Computed values

Cu₅Pd₆Ge, (010)-oriented film, ~13 Å thick, indexed on the ordered crystal's axes, outermost Cu replaced by Pt
functional: DFT (LDA)
density of states within about 0.2 eV of the Fermi level: 0.556 states/eV per atom

monoclinic MoTa₂HfC₄ in #12, (010) surface plane, 4.7 Å slab
functional: rMS-RPBEl
density of states within about 0.2 eV of the Fermi level: 0.579 states/eV per atom